When LaNi5Al7 [Imm2] is calculated with r2SCAN, the E_form is -0.55 eV atom⁻¹. We ran r2SCAN on Li4MgAu2Sn [No. 115] and found that its calculated band-gap energy (incl. SOC) is 0.00 eV. We ran r2SCAN on Ca2Pt2In3 [C2/m] and found that its calculated VBM–CBM gap is 0.00 eV. When LaY4Au5 [No. 123] is calculated with r2SCAN, the C11 is 129 GPa, the C12 is 69.3 GPa, the C13 is 69.1 GPa, the C33 is 137 GPa, the C44 is 29.1 GPa and the C66 is 35.4 GPa. When YHf5 [P-62m] is calculated with r2SCAN, the absorptive part ε_2 of the interband dielectric function averaged from 800 to 2500 nm is 35. We ran r2SCAN on CsLiPbF6 [No. 149] and found that its ΔE_hull is 32 meV atom⁻¹, its atomisation energy per atom is 3.76 eV atom⁻¹, its ρ_calc is 4.45 g/cm3 and its formation energy with SOC is -2.583 eV atom⁻¹. We ran r2SCAN+U on Ba3NiSn2O9 [No. 164] and found that its net magnetization is 0.00 μ_B/atom. When Y6ZnSe2S3 [C2/m] is calculated with r2SCAN, the C11 is 142 GPa, the C12 is 40.7 GPa, the C13 is 57.8 GPa, the C22 is 143 GPa, the C23 is 58.0 GPa and the C33 is 125 GPa. We ran r2SCAN on V4MnRu [No. 65] and found that its C11 is 281 GPa, its C12 is 67.7 GPa, its C13 is 115 GPa, its C22 is 330 GPa, its C23 is 68.4 GPa and its C33 is 287 GPa. We ran r2SCAN on CaAg8Al4 [No. 139] and found that its reflectivity at 450 nm is 65 %, its reflectivity at 550 nm is 65 %, its reflectivity at 633 nm is 69 % and its reflectivity at 650 nm is 70 %. When C12HNF10 [No. 5] is calculated with r2SCAN+rVV10, the effective hole mass along the crystallographic c axis is 9.7 m_0, the hole effective mass along [010] is 15 m_0 and the effective mass of holes normal to the (100) plane is 26 m_0. We ran r2SCAN shifted to the HSE06 gap on RbBeScO3 [P21/m] and found that its refractive index at 589 nm in a direction 24° from the a axis is 1.71, its 589 nm refractive index for polarization 46° off the c-axis is 1.79 and its refractive index along the b axis at 589 nm is 1.80. When Ag3TeS3Cl [R3m] is calculated with r2SCAN + spin-orbit coupling, the valence-band spin-splitting energy is 0.00 meV, the α (VB spin splitting) is 0.08 eV Å, the spin-orbit-induced spin splitting in the conduction band is 13 meV and the spin-splitting parameter α of the conduction band is 0.39 eV Å. We ran r2SCAN+rVV10 on BaMo6Te6 [No. 174] and found that its Ba 5p orbital occupancy per atom is 6.0, its centre of gravity of the occupied Ba 5p states with respect to the Fermi energy is -14.45 eV, its Mo 4d orbital occupancy per atom is 5.2, its centre of gravity of the occupied Mo 4d states with respect to the Fermi energy is -3.08 eV, its Te 5s orbital occupancy per atom is 1.8 and its centre of gravity of the occupied Te 5s states with respect to the Fermi energy is -11.96 eV. When Nb2Ga3Al4 [No. 12] is calculated with r2SCAN, the C11 is 223 GPa, the C12 is 63.2 GPa, the C13 is 57.3 GPa, the C22 is 210 GPa, the C23 is 89.9 GPa and the C33 is 240 GPa. We ran r2SCAN on Y3IrPd2Al3 [No. 189] and found that its density of states at the Fermi level with spin-orbit coupling is 0.53 per eV per atom. When AlPoCl [No. 58] is calculated with r2SCAN+rVV10, the effective hole mass along the crystallographic c axis is 0.17 m_0, the hole effective mass along the a axis is 1.0 m_0 and the hole effective mass along [010] is 3.3 m_0. We ran r2SCAN+rVV10 shifted to the HSE06 gap on LaAgSe2 [No. 9] and found that its calculated absorption onset energy minus bandgap is 0.71 eV, its energy at which direct absorption first reaches 10 per micrometre is 3.12 eV, its direct absorption coefficient at 589 nm is 0.00 per μm and its η_max of an ideal 0.5 μm thick solar cell (direct transitions only) is 5.7 %. We ran r2SCAN on Sc2Co3Ge4 [No. 64] and found that its ρλ along the worst axis is 58.9 ×10⁻¹⁶ Ω m². We ran r2SCAN on Ba2Hg(BO3)2 [No. 12] and found that its d_NN(B–O) is 1.36 Å, its d_NN(Hg–O) is 2.29 Å and its d_NN(Ba–O) is 2.77 Å. When Mn2Zr3Se8 [No. 12] is calculated with r2SCAN+rVV10, the ΔE_hull is 51 meV atom⁻¹, the atomisation energy per atom is 4.90 eV atom⁻¹ and the ρ_calc is 5.34 g/cm3. When K3Tm3US8 [R-3m] is calculated with r2SCAN+rVV10, the E_form is -2.11 eV atom⁻¹. We ran r2SCAN + spin-orbit coupling on V2Pt9Au [P4/mmm] and found that its MAE density is 4.19 MJ/m³ and its MAE is 2.4 meV per magnetic atom. When Mg2ZrPd3 [P4/mmm] is calculated with r2SCAN, the average Bader volume of Mg is 5.6 Å³, the average Bader volume of Zr is 14.5 Å³ and the average Bader volume of Pd is 24.6 Å³.